Relaxed structures from a DFT study of interstitial H near the interface of pseudomorphic Al0.5Ga0.5N on GaN(0001)

They can include metastable forms and reference structures, such as a clean host or a free molecule. Learned potentials proposed many of the starting structures, and made any amorphous part.

A periodic cell (Al40Ga120HN160, net moment 1 μB), relaxed in r2SCAN:
321
Lattice="12.7344 0 0 0 11.0283 0 0 0 25.6158" pbc="T T T"
N 0.002 1.839 0.716
N 3.184 1.837 0.673
N 6.369 1.84 0.721
N 9.547 1.837 0.673
N 1.592 4.596 0.679
N 4.779 4.596 0.718
N 7.955 4.594 0.673
N 11.143 4.598 0.725
N 3.185 7.352 0.725
N 6.365 7.353 0.672
N 9.553 7.352 0.725
N 12.733 7.352 0.682
N 1.592 10.11 0.725
N 4.776 10.11 0.673
N 7.959 10.112 0.718
N 11.143 10.108 0.679
Ga 1.598 0.926 1.337
Ga 4.771 0.916 1.33
Ga 7.963 0.923 1.343
Ga 11.136 0.92 1.325
Ga 0.005 3.677 1.334
Ga 3.183 3.672 1.325
Ga 6.373 3.678 1.343
Ga 9.541 3.672 1.325
Ga 1.586 6.431 1.334
Ga 4.784 6.435 1.338
Ga 7.95 6.428 1.325
Ga 11.148 6.437 1.347
Ga 3.193 9.196 1.335
Ga 6.362 9.188 1.329
Ga 9.552 9.196 1.335
Ga 12.729 9.187 1.334
N 1.595 0.927 3.29
N 4.775 0.918 3.289
N 7.959 0.92 3.296
N 11.139 0.924 3.282
N 0.002 3.671 3.286
N 3.188 3.673 3.283
N 6.369 3.676 3.297
N 9.542 3.672 3.282
N 1.588 6.433 3.305
N 4.782 6.431 3.29
N 7.951 6.429 3.282
N 11.145 6.435 3.313
N 3.192 9.195 3.287
N 6.365 9.188 3.288
N 9.546 9.195 3.287
N 12.732 9.188 3.305
Ga -0.001 1.834 3.922
Ga 3.189 1.839 3.927
Ga 6.366 1.839 3.927
Ga 9.547 1.838 3.927
Ga 1.595 4.579 3.907
Ga 4.777 4.594 3.925
Ga 7.957 4.595 3.928
Ga 11.138 4.578 3.903
Ga 0 7.353 3.936
Ga 3.198 7.358 3.904
Ga 6.367 7.353 3.927
Ga 9.534 7.358 3.903
Ga 1.605 10.118 3.904
Ga 4.781 10.112 3.928
Ga 7.953 10.111 3.925
Ga 11.129 10.119 3.907
N -0.001 1.834 5.883
N 3.19 1.837 5.885
N 6.366 1.839 5.886
N 9.543 1.836 5.885
N 1.597 4.566 5.863
N 4.775 4.596 5.885
N 7.957 4.597 5.886
N 11.135 4.564 5.86
N 3.208 7.363 5.862
N 6.366 7.355 5.885
N 9.521 7.363 5.86
N 1.613 10.127 5.862
N 4.778 10.11 5.886
N 7.954 10.11 5.884
N 11.119 10.128 5.863
N 12.732 7.352 5.963
Ga 1.667 6.389 6.436
Ga 11.063 6.388 6.432
Ga -0.001 9.278 6.436
Ga 1.599 0.931 6.522
Ga 4.779 0.918 6.524
Ga 7.953 0.917 6.524
Ga 11.134 0.932 6.522
Ga -0.001 3.668 6.517
Ga 3.195 3.666 6.523
Ga 6.366 3.674 6.524
Ga 9.538 3.666 6.523
Ga 4.787 6.431 6.523
Ga 7.944 6.432 6.523
Ga 3.19 9.194 6.518
Ga 6.366 9.191 6.523
Ga 9.541 9.195 6.517
N 1.628 6.411 8.425
N 11.098 6.407 8.423
Ga 12.727 7.348 8.423
N -0.001 9.233 8.425
N 1.592 0.918 8.483
N 4.776 0.918 8.481
N 7.958 0.918 8.483
N 11.142 0.918 8.481
N 0 3.678 8.478
N 3.182 3.676 8.481
N 6.366 3.676 8.483
N 9.551 3.675 8.48
N 4.773 6.434 8.484
N 7.958 6.434 8.48
N 3.18 9.188 8.48
N 6.367 9.19 8.481
N 9.553 9.189 8.479
Ga 3.187 1.838 9.118
Ga 6.365 1.837 9.12
Ga 9.548 1.837 9.118
Ga 12.733 1.835 9.12
Ga 1.591 4.587 9.119
Ga 4.775 4.594 9.121
Ga 7.958 4.596 9.117
Ga 11.141 4.583 9.12
Ga 3.188 7.357 9.121
Ga 6.367 7.354 9.118
Ga 9.54 7.358 9.12
Ga 1.598 10.111 9.121
Ga 4.778 10.111 9.118
Ga 7.955 10.11 9.12
Ga 11.134 10.113 9.119
H 0.063 7.389 10.331
N 3.187 1.839 11.075
N 6.364 1.836 11.081
N 9.551 1.839 11.075
N 12.731 1.841 11.081
N 1.594 4.601 11.076
N 4.772 4.595 11.082
N 7.961 4.597 11.075
N 11.14 4.598 11.079
N 3.177 7.349 11.082
N 6.37 7.356 11.074
N 9.552 7.35 11.079
N 1.585 10.108 11.082
N 4.774 10.108 11.075
N 7.959 10.106 11.081
N 11.149 10.11 11.076
N 0.009 7.359 11.34
Ga 1.596 0.928 11.712
Ga 4.775 0.916 11.721
Ga 7.959 0.919 11.71
Ga 11.137 0.926 11.723
Ga 0.002 3.679 11.717
Ga 3.187 3.67 11.723
Ga 6.369 3.675 11.71
Ga 9.543 3.671 11.721
Ga 4.784 6.434 11.711
Ga 7.951 6.432 11.721
Ga 3.185 9.192 11.717
Ga 6.365 9.19 11.721
Ga 9.552 9.192 11.716
Ga 1.65 6.398 11.791
Ga 11.093 6.405 11.764
Ga 12.732 9.26 11.791
N 1.625 0.939 13.666
N 4.745 0.901 13.689
N 7.992 0.938 13.664
N 11.111 0.902 13.691
N 0.034 3.697 13.67
N 3.153 3.658 13.691
N 6.4 3.695 13.664
N 9.521 3.659 13.689
N 1.574 6.409 13.732
N 7.929 6.417 13.689
N 11.168 6.448 13.699
N 4.809 6.453 13.665
N 3.215 9.209 13.67
N 6.337 9.173 13.689
N 9.586 9.209 13.67
N 12.704 9.187 13.732
Ga 0.002 1.839 14.287
Al 3.187 1.838 14.273
Ga 6.37 1.84 14.282
Al 9.549 1.839 14.272
Al 1.596 4.586 14.292
Ga 4.779 4.597 14.284
Al 7.959 4.596 14.271
Ga 11.143 4.588 14.3
Al 0.002 7.353 14.292
Ga 3.198 7.357 14.303
Al 6.369 7.353 14.272
Ga 9.545 7.357 14.3
Ga 1.603 10.119 14.304
Al 4.778 10.111 14.272
Ga 7.96 10.112 14.284
Al 11.136 10.117 14.292
N 3.151 1.819 16.167
N 9.517 1.82 16.167
N 0.03 1.855 16.245
N 6.397 1.856 16.241
N 1.559 4.572 16.18
N 4.806 4.614 16.242
N 7.927 4.577 16.166
N 6.335 7.333 16.167
N 12.702 7.334 16.18
N 4.743 10.091 16.167
N 7.989 10.127 16.242
N 11.106 10.093 16.18
N 11.173 4.61 16.253
N 3.217 7.372 16.255
N 9.579 7.372 16.253
N 1.625 10.129 16.255
Al 1.598 0.925 16.813
Ga 4.769 0.915 16.811
Al 7.963 0.922 16.806
Ga 11.133 0.918 16.817
Al 0.004 3.676 16.816
Ga 3.179 3.67 16.816
Al 6.372 3.679 16.805
Ga 9.54 3.671 16.815
Ga 1.586 6.428 16.818
Al 4.783 6.436 16.811
Ga 7.949 6.428 16.815
Al 11.146 6.436 16.814
Al 3.192 9.195 16.816
Ga 6.36 9.186 16.811
Al 9.552 9.195 16.815
Ga 12.726 9.189 16.818
N 1.627 0.941 18.704
N 7.995 0.94 18.698
N 0.035 3.696 18.706
N 6.403 3.697 18.698
N 4.812 6.453 18.702
N 11.178 6.454 18.704
N 3.22 9.212 18.705
N 9.585 9.211 18.705
N 4.744 0.901 18.769
N 11.111 0.902 18.773
N 3.153 3.658 18.773
N 9.518 3.658 18.772
N 1.561 6.415 18.774
N 7.927 6.415 18.771
N 6.335 9.172 18.77
N 12.703 9.173 18.774
Ga 0.008 1.843 19.343
Al 3.181 1.836 19.34
Ga 6.375 1.843 19.337
Al 9.546 1.836 19.339
Al 1.589 4.593 19.34
Ga 4.785 4.6 19.34
Al 7.954 4.593 19.338
Ga 11.15 4.6 19.341
Ga 3.193 7.357 19.341
Al 6.363 7.35 19.339
Ga 9.558 7.357 19.341
Al 12.73 7.35 19.34
Ga 1.6 10.115 19.341
Al 4.772 10.108 19.339
Ga 7.966 10.115 19.34
Al 11.138 10.108 19.34
N 3.149 1.818 21.229
N 9.515 1.818 21.228
N 1.557 4.575 21.23
N 7.924 4.575 21.228
N 6.332 7.332 21.228
N 12.699 7.332 21.23
N 4.74 10.089 21.229
N 11.107 10.089 21.23
N 0.032 1.857 21.301
N 6.399 1.857 21.296
N 4.807 4.614 21.298
N 11.174 4.614 21.3
N 3.215 7.371 21.3
N 9.582 7.371 21.3
N 1.623 10.128 21.3
N 7.991 10.128 21.298
Al 1.597 0.922 21.867
Ga 4.768 0.915 21.864
Al 7.963 0.923 21.865
Ga 11.133 0.914 21.866
Al 0.005 3.68 21.868
Ga 3.175 3.672 21.865
Al 6.372 3.679 21.865
Ga 9.542 3.672 21.865
Ga 1.583 6.429 21.867
Al 4.78 6.436 21.866
Ga 7.95 6.428 21.865
Al 11.147 6.437 21.868
Al 3.189 9.193 21.867
Ga 6.359 9.186 21.864
Al 9.555 9.193 21.867
Ga 12.726 9.185 21.867
N 1.629 0.94 23.759
N 4.742 0.9 23.82
N 7.994 0.941 23.757
N 11.108 0.899 23.822
N 0.036 3.699 23.761
N 3.149 3.657 23.822
N 6.404 3.697 23.757
N 9.517 3.657 23.822
N 1.557 6.414 23.824
N 7.925 6.414 23.822
N 4.811 6.455 23.759
N 11.179 6.455 23.761
N 3.22 9.211 23.761
N 6.333 9.171 23.82
N 9.587 9.211 23.761
N 12.7 9.17 23.824
Ga 0.005 1.841 24.383
Al 3.182 1.837 24.393
Ga 6.373 1.842 24.387
Al 9.547 1.836 24.393
Al 1.59 4.595 24.396
Ga 4.782 4.598 24.385
Al 7.955 4.593 24.393
Ga 11.147 4.599 24.388
Ga 3.189 7.355 24.388
Al 6.364 7.352 24.393
Ga 9.556 7.355 24.388
Al 12.732 7.351 24.398
Ga 1.597 10.112 24.389
Al 4.774 10.109 24.393
Ga 7.963 10.114 24.385
Al 11.14 10.108 24.396

A periodic cell (Al40Ga120HN160, net moment 1 μB), relaxed in r2SCAN:
321
Lattice="12.7344 0 0 0 11.0283 0 0 0 25.6158" pbc="T T T"
N 0.003 1.838 0.724
N 3.183 1.836 0.677
N 6.371 1.838 0.723
N 9.551 1.836 0.678
N 1.591 4.593 0.678
N 4.779 4.595 0.724
N 7.959 4.593 0.677
N 11.145 4.595 0.723
N 0 7.35 0.679
N 3.187 7.352 0.725
N 6.367 7.35 0.678
N 9.554 7.353 0.723
N 1.595 10.109 0.725
N 4.775 10.107 0.678
N 7.963 10.11 0.723
N 11.142 10.108 0.678
Ga 1.598 0.921 1.346
Ga 4.772 0.916 1.332
Ga 7.966 0.921 1.346
Ga 11.138 0.915 1.335
Ga 0.006 3.678 1.346
Ga 3.179 3.671 1.332
Ga 6.375 3.678 1.344
Ga 9.547 3.672 1.334
Ga 1.587 6.429 1.334
Ga 4.783 6.435 1.346
Ga 7.956 6.428 1.332
Ga 11.149 6.435 1.346
Ga 3.19 9.193 1.346
Ga 6.364 9.187 1.332
Ga 9.558 9.192 1.346
Ga 12.73 9.186 1.333
N 1.596 0.919 3.299
N 4.777 0.918 3.29
N 7.965 0.918 3.299
N 11.143 0.916 3.293
N 0.003 3.674 3.299
N 3.184 3.671 3.289
N 6.374 3.674 3.297
N 9.552 3.673 3.292
N 1.593 6.43 3.294
N 4.781 6.432 3.301
N 7.963 6.429 3.29
N 11.147 6.432 3.299
N 0 9.187 3.291
N 3.188 9.19 3.301
N 6.37 9.189 3.289
N 9.556 9.19 3.299
Ga 0.001 1.835 3.928
Ga 3.187 1.835 3.929
Ga 6.371 1.835 3.925
Ga 9.555 1.837 3.931
Ga 1.594 4.59 3.926
Ga 4.778 4.588 3.919
Ga 7.964 4.593 3.929
Ga 11.144 4.592 3.927
Ga 3.186 7.35 3.924
Ga 0.002 7.352 3.928
Ga 6.376 7.353 3.922
Ga 9.554 7.35 3.926
Ga 1.592 10.108 3.924
Ga 4.782 10.11 3.925
Ga 7.963 10.108 3.926
Ga 11.146 10.108 3.932
N 0.002 1.834 5.887
N 3.187 1.834 5.887
N 6.372 1.834 5.885
N 9.555 1.836 5.888
N 1.594 4.587 5.884
N 4.78 4.584 5.878
N 7.964 4.593 5.887
N 11.145 4.592 5.887
N 3.19 7.348 5.891
N 0.002 7.351 5.887
N 6.38 7.353 5.88
N 9.557 7.351 5.886
N 1.593 10.108 5.885
N 4.784 10.111 5.883
N 7.965 10.107 5.885
N 11.148 10.106 5.889
Ga 1.593 0.918 6.518
Ga 4.781 0.919 6.517
Ga 7.964 0.916 6.519
Ga 11.145 0.916 6.521
Ga 0 3.671 6.519
Ga 3.186 3.671 6.514
Ga 6.374 3.67 6.515
Ga 9.555 3.673 6.52
Ga 1.587 6.423 6.5
Ga 4.796 6.421 6.483
Ga 7.969 6.43 6.516
Ga 11.145 6.429 6.519
Ga 0.004 9.188 6.521
Ga 3.19 9.199 6.498
Ga 6.375 9.191 6.514
Ga 9.556 9.188 6.52
N 1.596 0.915 8.483
N 4.779 0.918 8.478
N 7.963 0.917 8.481
N 11.145 0.914 8.48
N 0.001 3.671 8.482
N 3.185 3.672 8.477
N 6.373 3.671 8.479
N 9.554 3.673 8.479
N 1.6 6.424 8.47
N 4.815 6.411 8.456
N 7.969 6.431 8.476
N 11.149 6.428 8.483
N 0.009 9.184 8.485
N 3.196 9.189 8.471
N 6.374 9.191 8.476
N 9.557 9.188 8.482
Ga 3.231 7.325 8.949
Ga 3.188 1.834 9.111
Ga 6.373 1.834 9.111
Ga 9.555 1.836 9.112
Ga 12.733 1.832 9.113
Ga 1.593 4.585 9.106
Ga 4.78 4.576 9.099
Ga 7.965 4.594 9.108
Ga 11.142 4.589 9.115
Ga 0.001 7.345 9.107
Ga 6.388 7.357 9.096
Ga 9.556 7.352 9.112
Ga 1.597 10.11 9.109
Ga 4.788 10.113 9.105
Ga 7.967 10.109 9.113
Ga 11.149 10.107 9.114
H 2.216 7.894 10.659
N 3.053 7.423 11.037
N 3.185 1.836 11.073
N 9.551 1.84 11.072
N 12.724 1.826 11.076
N 6.366 1.851 11.075
N 1.581 4.565 11.071
N 4.748 4.608 11.067
N 7.953 4.604 11.069
N 11.133 4.593 11.079
N 0.007 7.343 11.08
N 6.345 7.367 11.06
N 9.538 7.355 11.075
N 1.601 10.102 11.085
N 4.8 10.133 11.07
N 7.96 10.112 11.076
N 11.149 10.104 11.074
Ga 1.585 0.927 11.707
Ga 4.784 0.943 11.72
Ga 7.961 0.925 11.705
Ga 11.133 0.912 11.718
Ga 3.172 3.662 11.723
Ga 6.368 3.683 11.703
Ga 9.54 3.675 11.716
Ga 12.711 3.654 11.71
Ga 4.823 6.407 11.71
Ga 7.954 6.435 11.713
Ga 11.125 6.432 11.707
Ga 6.377 9.203 11.722
Ga 9.552 9.194 11.707
Ga 12.728 9.189 11.73
Ga 1.499 6.327 11.794
Ga 3.23 9.314 11.779
N 4.782 6.466 13.637
N 1.619 0.939 13.663
N 4.742 0.906 13.688
N 7.985 0.943 13.661
N 11.106 0.901 13.687
N 0.024 3.693 13.664
N 3.144 3.658 13.689
N 6.388 3.705 13.657
N 9.511 3.662 13.685
N 1.547 6.404 13.719
N 7.914 6.421 13.68
N 11.166 6.453 13.662
N 3.218 9.222 13.694
N 6.332 9.179 13.687
N 9.579 9.211 13.662
N 12.701 9.171 13.694
Al 3.179 1.837 14.273
Ga 6.367 1.847 14.281
Al 9.546 1.841 14.268
Ga 12.727 1.837 14.284
Al 1.582 4.577 14.292
Ga 4.766 4.596 14.281
Al 7.952 4.6 14.266
Ga 11.135 4.596 14.282
Ga 3.171 7.36 14.292
Al 6.361 7.362 14.267
Ga 9.543 7.357 14.28
Al 12.715 7.356 14.285
Ga 1.578 10.121 14.297
Al 4.786 10.123 14.29
Ga 7.961 10.117 14.282
Al 11.136 10.112 14.272
N 3.146 1.82 16.166
N 9.513 1.821 16.162
N 0.024 1.856 16.242
N 6.392 1.861 16.238
N 1.552 4.573 16.176
N 4.798 4.619 16.235
N 7.919 4.579 16.16
N 11.166 4.614 16.24
N 6.323 7.334 16.157
N 12.693 7.334 16.172
N 3.206 7.372 16.24
N 9.572 7.371 16.238
N 1.616 10.129 16.247
N 4.741 10.095 16.175
N 7.984 10.129 16.239
N 11.104 10.091 16.165
Al 1.591 0.925 16.811
Ga 4.765 0.921 16.816
Al 7.959 0.925 16.805
Ga 11.128 0.915 16.811
Ga 3.172 3.671 16.816
Al 6.367 3.683 16.804
Ga 9.536 3.673 16.808
Al 12.729 3.677 16.811
Ga 1.575 6.428 16.816
Al 4.773 6.439 16.809
Ga 7.943 6.43 16.808
Al 11.137 6.436 16.809
Al 3.184 9.197 16.811
Ga 6.358 9.187 16.813
Al 9.55 9.194 16.806
Ga 12.719 9.188 16.817
N 1.623 0.941 18.701
N 7.99 0.941 18.696
N 0.03 3.697 18.701
N 6.397 3.699 18.695
N 4.806 6.455 18.698
N 11.172 6.454 18.699
N 3.215 9.211 18.7
N 9.582 9.212 18.697
N 4.74 0.903 18.77
N 11.106 0.901 18.768
N 3.149 3.659 18.77
N 9.513 3.659 18.766
N 1.556 6.416 18.77
N 7.921 6.416 18.765
N 6.332 9.172 18.768
N 12.698 9.173 18.771
Ga 0.003 1.843 19.341
Al 3.176 1.837 19.341
Ga 6.372 1.845 19.339
Al 9.542 1.837 19.337
Al 1.583 4.593 19.339
Ga 4.78 4.601 19.341
Al 7.95 4.594 19.336
Ga 11.144 4.6 19.34
Ga 3.187 7.358 19.342
Al 6.359 7.351 19.339
Ga 9.553 7.358 19.338
Al 12.725 7.35 19.339
Ga 1.596 10.115 19.341
Al 4.768 10.108 19.338
Ga 7.964 10.116 19.338
Al 11.133 10.108 19.339
N 3.146 1.818 21.229
N 9.513 1.818 21.226
N 1.554 4.575 21.228
N 7.921 4.575 21.225
N 6.329 7.332 21.227
N 12.696 7.332 21.228
N 4.738 10.089 21.227
N 11.104 10.089 21.227
N 0.029 1.856 21.298
N 6.397 1.857 21.297
N 4.805 4.614 21.298
N 11.171 4.614 21.297
N 3.213 7.371 21.298
N 9.579 7.371 21.296
N 1.621 10.128 21.298
N 7.988 10.128 21.296
Al 1.594 0.922 21.869
Ga 4.765 0.914 21.867
Al 7.962 0.922 21.867
Ga 11.131 0.914 21.867
Al 0.002 3.679 21.868
Ga 3.172 3.672 21.868
Al 6.37 3.68 21.868
Ga 9.539 3.671 21.866
Ga 1.58 6.428 21.868
Al 4.778 6.436 21.869
Ga 7.948 6.428 21.867
Al 11.144 6.436 21.868
Al 3.186 9.194 21.869
Ga 6.356 9.186 21.867
Al 9.553 9.193 21.868
Ga 12.723 9.185 21.867
N 1.627 0.94 23.76
N 4.741 0.899 23.822
N 7.995 0.94 23.759
N 11.107 0.899 23.822
N 0.035 3.697 23.76
N 3.149 3.656 23.823
N 6.403 3.697 23.759
N 9.516 3.656 23.822
N 1.557 6.413 23.823
N 7.924 6.413 23.822
N 4.811 6.454 23.76
N 11.178 6.454 23.759
N 3.219 9.211 23.76
N 6.333 9.17 23.823
N 9.586 9.211 23.759
N 12.7 9.17 23.823
Ga 0.004 1.841 24.39
Al 3.18 1.836 24.398
Ga 6.373 1.841 24.39
Al 9.548 1.836 24.398
Al 1.588 4.593 24.398
Ga 4.78 4.598 24.391
Al 7.956 4.593 24.398
Ga 11.147 4.598 24.39
Ga 3.188 7.355 24.391
Al 6.364 7.35 24.398
Ga 9.556 7.355 24.39
Al 12.731 7.35 24.398
Ga 1.597 10.112 24.391
Al 4.772 10.107 24.398
Ga 7.964 10.112 24.39
Al 11.139 10.107 24.398

A periodic cell (Al40Ga120HN160, charge -1), relaxed in r2SCAN:
321
Lattice="12.7344 0 0 0 11.0283 0 0 0 25.6158" pbc="T T T"
N 3.179 1.837 0.675
N 6.367 1.841 0.72
N 9.546 1.84 0.679
N 12.732 1.841 0.72
N 1.586 4.595 0.673
N 4.775 4.597 0.718
N 7.956 4.596 0.675
N 11.14 4.598 0.72
N 3.183 7.356 0.717
N 6.365 7.354 0.674
N 9.55 7.357 0.72
N 12.728 7.354 0.674
N 1.591 10.112 0.718
N 4.771 10.11 0.672
N 7.959 10.115 0.722
N 11.137 10.113 0.676
Ga 1.593 0.923 1.348
Ga 4.769 0.917 1.336
Ga 11.134 0.92 1.341
Ga 0.001 3.681 1.348
Ga 3.175 3.674 1.333
Ga 6.371 3.681 1.348
Ga 9.543 3.676 1.342
Ga 1.583 6.432 1.332
Ga 4.779 6.439 1.344
Ga 7.952 6.431 1.335
Ga 11.144 6.437 1.347
Ga 3.186 9.197 1.346
Ga 6.359 9.192 1.335
Ga 12.726 9.191 1.335
Ga 7.962 0.926 1.353
Ga 9.553 9.197 1.351
N 1.586 0.918 3.296
N 4.775 0.916 3.289
N 7.958 0.925 3.304
N 11.138 0.923 3.296
N 3.179 3.673 3.284
N 6.369 3.678 3.296
N 9.546 3.679 3.297
N 12.731 3.678 3.296
N 1.584 6.435 3.283
N 4.777 6.437 3.29
N 7.958 6.431 3.287
N 11.138 6.433 3.295
N 3.183 9.196 3.293
N 6.364 9.196 3.287
N 9.55 9.195 3.301
N 12.728 9.196 3.287
Ga 3.182 1.832 3.927
Ga 6.362 1.842 3.941
Ga 9.549 1.843 3.943
Ga 12.733 1.842 3.941
Ga 1.589 4.597 3.929
Ga 4.772 4.596 3.926
Ga 7.954 4.597 3.944
Ga 11.141 4.596 3.941
Ga 3.18 7.355 3.924
Ga 6.371 7.358 3.924
Ga 9.547 7.354 3.935
Ga 12.727 7.358 3.925
Ga 1.59 10.108 3.938
Ga 4.772 10.109 3.941
Ga 7.955 10.114 3.937
Ga 11.141 10.115 3.94
N 0.001 1.844 5.895
N 3.181 1.817 5.867
N 6.359 1.844 5.895
N 9.548 1.846 5.895
N 1.59 4.596 5.87
N 4.771 4.596 5.868
N 7.951 4.596 5.897
N 11.144 4.596 5.895
N 3.18 7.351 5.867
N 6.382 7.364 5.864
N 9.548 7.358 5.887
N 12.715 7.364 5.865
N 1.591 10.101 5.891
N 4.77 10.101 5.893
N 7.957 10.119 5.89
N 11.139 10.119 5.892
Ga 1.591 0.912 6.531
Ga 4.77 0.912 6.531
Ga 7.953 0.929 6.534
Ga 11.143 0.929 6.534
Ga 3.181 3.659 6.5
Ga 9.548 3.684 6.537
Ga 1.576 6.442 6.499
Ga 4.785 6.442 6.498
Ga 7.956 6.438 6.528
Ga 11.139 6.437 6.528
Ga 6.367 9.192 6.528
Ga 9.547 9.197 6.53
Ga 12.729 9.192 6.528
Ga 0.013 3.687 6.553
Ga 6.346 3.687 6.553
Ga 3.18 9.171 6.551
N 3.18 3.588 8.413
N 1.515 6.475 8.412
N 4.847 6.476 8.412
N 1.581 0.893 8.486
N 4.779 0.893 8.484
N 7.953 0.936 8.49
N 11.141 0.936 8.488
N 0.031 3.697 8.505
N 6.327 3.698 8.505
N 9.547 3.688 8.49
N 7.971 6.437 8.481
N 11.124 6.437 8.483
N 3.18 9.145 8.504
N 6.379 9.204 8.481
N 9.547 9.201 8.487
N 12.716 9.204 8.481
Ga 3.181 1.811 9.102
Ga 0.011 1.856 9.12
Ga 6.347 1.857 9.12
Ga 9.548 1.852 9.119
Ga 7.936 4.598 9.117
Ga 11.158 4.596 9.119
Ga 1.696 4.657 9.149
Ga 6.383 7.364 9.102
Ga 9.546 7.356 9.12
Ga 12.714 7.364 9.103
Ga 1.596 10.082 9.12
Ga 4.764 10.084 9.118
Ga 7.955 10.125 9.12
Ga 11.14 10.126 9.117
Ga 4.662 4.657 9.152
Ga 3.18 7.226 9.152
H 3.182 5.515 9.782
N 3.182 1.844 11.07
N 6.369 1.833 11.084
N 9.549 1.84 11.079
N 12.72 1.833 11.084
N 1.549 4.574 11.132
N 4.81 4.572 11.139
N 7.964 4.598 11.078
N 11.13 4.596 11.084
N 0 7.354 11.07
N 3.177 7.401 11.139
N 6.363 7.354 11.07
N 9.544 7.352 11.082
N 1.582 10.118 11.085
N 4.778 10.12 11.08
N 7.954 10.107 11.082
N 11.139 10.11 11.076
Ga 1.588 0.929 11.701
Ga 4.771 0.927 11.711
Ga 7.957 0.917 11.704
Ga 11.136 0.915 11.714
Ga 3.178 3.687 11.716
Ga 6.384 3.668 11.721
Ga 9.545 3.679 11.714
Ga 12.713 3.668 11.721
Ga 1.595 6.429 11.716
Ga 4.763 6.43 11.707
Ga 7.949 6.433 11.712
Ga 11.144 6.435 11.702
Ga 3.181 9.216 11.722
Ga 6.358 9.188 11.712
Ga 9.548 9.19 11.703
Ga 12.732 9.188 11.712
N 1.618 0.943 13.664
N 4.743 0.906 13.688
N 7.989 0.936 13.664
N 11.106 0.9 13.688
N 0.016 3.69 13.682
N 3.149 3.658 13.697
N 6.407 3.69 13.683
N 9.516 3.659 13.689
N 1.555 6.419 13.696
N 7.925 6.416 13.687
N 4.806 6.455 13.673
N 11.171 6.453 13.663
N 3.212 9.225 13.683
N 6.333 9.174 13.687
N 9.579 9.209 13.662
N 12.699 9.174 13.687
Al 3.181 1.841 14.264
Ga 6.368 1.838 14.279
Al 9.548 1.84 14.263
Ga 12.73 1.838 14.279
Al 1.586 4.596 14.259
Ga 4.776 4.596 14.27
Al 7.959 4.597 14.269
Ga 11.137 4.598 14.28
Ga 3.181 7.359 14.269
Al 6.364 7.354 14.264
Ga 9.549 7.354 14.272
Al 12.732 7.354 14.264
Ga 1.587 10.117 14.278
Al 4.774 10.116 14.267
Ga 7.957 10.11 14.273
Al 11.139 10.11 14.262
N 3.148 1.819 16.165
N 9.515 1.821 16.163
N 0.026 1.855 16.243
N 6.395 1.855 16.242
N 1.555 4.577 16.163
N 4.803 4.614 16.238
N 7.926 4.58 16.167
N 11.167 4.616 16.243
N 6.334 7.336 16.164
N 12.697 7.336 16.164
N 3.21 7.373 16.238
N 9.578 7.372 16.237
N 1.616 10.13 16.242
N 4.743 10.094 16.166
N 7.987 10.128 16.237
N 11.106 10.092 16.162
Al 1.593 0.924 16.8
Ga 4.765 0.917 16.804
Al 7.961 0.923 16.799
Ga 11.131 0.915 16.802
Al 0.001 3.681 16.796
Ga 3.173 3.674 16.798
Al 6.369 3.681 16.796
Ga 9.54 3.673 16.804
Ga 1.582 6.431 16.798
Al 4.776 6.438 16.794
Ga 7.949 6.432 16.803
Al 11.143 6.439 16.799
Al 3.185 9.195 16.795
Ga 6.358 9.188 16.802
Al 9.552 9.194 16.797
Ga 12.723 9.188 16.802
N 1.624 0.942 18.696
N 7.992 0.941 18.695
N 0.032 3.699 18.694
N 6.4 3.699 18.694
N 4.808 6.456 18.692
N 11.174 6.456 18.695
N 3.216 9.213 18.693
N 9.583 9.213 18.693
N 4.741 0.903 18.766
N 11.107 0.902 18.765
N 3.149 3.66 18.763
N 9.516 3.659 18.766
N 1.557 6.417 18.762
N 7.925 6.417 18.765
N 6.333 9.174 18.765
N 12.699 9.174 18.765
Ga 0.004 1.845 19.33
Al 3.177 1.839 19.33
Ga 6.373 1.845 19.33
Al 9.544 1.837 19.331
Al 1.585 4.595 19.328
Ga 4.78 4.602 19.328
Al 7.952 4.595 19.33
Ga 11.148 4.602 19.33
Ga 3.188 7.359 19.328
Al 6.36 7.352 19.329
Ga 9.556 7.359 19.331
Al 12.728 7.352 19.329
Ga 1.597 10.116 19.33
Al 4.768 10.109 19.329
Ga 7.964 10.116 19.331
Al 11.135 10.109 19.331
N 3.145 1.82 21.222
N 9.513 1.819 21.223
N 1.553 4.577 21.221
N 7.921 4.577 21.222
N 6.329 7.334 21.222
N 12.696 7.334 21.222
N 4.737 10.091 21.222
N 11.104 10.091 21.223
N 0.028 1.858 21.293
N 6.397 1.858 21.293
N 4.804 4.615 21.291
N 11.171 4.616 21.293
N 3.212 7.372 21.291
N 9.58 7.373 21.293
N 1.62 10.13 21.292
N 7.988 10.13 21.293
Al 1.593 0.924 21.861
Ga 4.764 0.916 21.86
Al 7.961 0.924 21.863
Ga 11.131 0.916 21.862
Al 0.002 3.681 21.862
Ga 3.172 3.673 21.86
Al 6.369 3.681 21.862
Ga 9.539 3.673 21.861
Ga 1.58 6.43 21.86
Al 4.777 6.438 21.861
Ga 7.947 6.43 21.861
Al 11.144 6.438 21.862
Al 3.185 9.195 21.861
Ga 6.356 9.187 21.861
Al 9.553 9.195 21.863
Ga 12.723 9.187 21.861
N 1.625 0.943 23.754
N 4.739 0.902 23.817
N 7.993 0.943 23.756
N 11.105 0.902 23.819
N 0.033 3.699 23.755
N 3.147 3.658 23.817
N 6.401 3.699 23.755
N 9.514 3.658 23.818
N 1.554 6.416 23.817
N 7.922 6.415 23.818
N 4.809 6.457 23.754
N 11.176 6.456 23.755
N 3.217 9.214 23.753
N 6.331 9.173 23.818
N 9.584 9.214 23.756
N 12.697 9.173 23.818
Ga 0.002 1.843 24.389
Al 3.178 1.838 24.395
Ga 6.37 1.843 24.389
Al 9.545 1.839 24.399
Al 1.586 4.595 24.395
Ga 4.778 4.6 24.387
Al 7.954 4.595 24.396
Ga 11.145 4.6 24.388
Ga 3.186 7.358 24.386
Al 6.362 7.353 24.395
Ga 9.553 7.358 24.388
Al 12.728 7.353 24.395
Ga 1.594 10.115 24.386
Al 4.77 10.11 24.394
Ga 7.962 10.115 24.39
Al 11.137 10.111 24.397
